Simulation summary

* zinc-blende BeSe (F-43m), holes: HSE06+SOC Seebeck coefficient S at T = 600 K and doping concentration 1e+18 cm⁻³ 586 μV K⁻¹, Seebeck coefficient S at T = 600 K and doping concentration 1e+19 cm⁻³ 389 μV K⁻¹, Seebeck coefficient S at T = 600 K and doping concentration 1e+20 cm⁻³ 204 μV K⁻¹, Seebeck coefficient S at T = 600 K and doping concentration 1e+21 cm⁻³ 79 μV K⁻¹
* LuMoO₄ (C2/c): r2SCAN+U phonon free energy at 50 K 67 meV/atom, phonon free energy at 100 K 66 meV/atom, phonon free energy at 200 K 57 meV/atom, phonon free energy at 298 K 40 meV/atom, phonon free energy at 600 K -47 meV/atom, phonon free energy at 1000 K -216 meV/atom
* AgCuSc₂O₄ (P6̄m2): r²SCAN conduction-band Fröhlich electron–phonon coupling constant 1.52, conduction-band polaron binding energy 106 meV, polaron effective mass m*_p (electron) 1.3 m_0, Fröhlich coupling constant α for holes 3.48, mean longitudinal optical phonon energy 69 meV
* La6RhO12 (R-3): r²SCAN largest phonon frequency in the Brillouin zone 616 1/cm, average phonon frequency 278 1/cm, Debye temperature θ_D from the average phonon frequency 532 K, largest phonon DOS gap 17 1/cm, vibrational zero-point energy 51.6 meV/atom, specific heat at constant volume at 298 K 0.354 J/g·K
* Sr₃SiO₅ (I4/mcm): r²SCAN static dielectric constant 18.9
* Cu₃VO₄ (I4̄2m), n-type carriers: r2SCAN+SOC (remark: The undoped crystal's own electrons and holes change the coefficient by 10 μV/K or more up to 10¹⁹ per cm³ at 600 K and up to 10¹⁹ at 900 K, and the second set's often at heavier doping and lower temperature too. Those values hang on the gap, and on giving electrons and holes the same relaxation time. r2SCAN usually makes a gap too narrow. HSE06 gives these bands a gap of 1.79 eV) Seebeck coefficient S at T = 900 K and doping concentration 1e+18 cm⁻³ -211 μV K⁻¹, Seebeck coefficient S at T = 900 K and doping concentration 1e+19 cm⁻³ -218 μV K⁻¹, Seebeck coefficient S at T = 900 K and doping concentration 1e+20 cm⁻³ -184 μV K⁻¹, Seebeck coefficient S at T = 900 K and doping concentration 1e+21 cm⁻³ -83 μV K⁻¹
* AlPS₄ (P222): r2SCAN+rVV10 (remark: without LO-TO splitting) top zone-centre optical mode 599 1/cm
* Cr2VS4 (C2/m): r²SCAN mean onsite force constant of the chromium atoms 181 N/m, mean onsite force constant of the vanadium atoms 138 N/m, mean onsite force constant of the sulfur atoms 158 N/m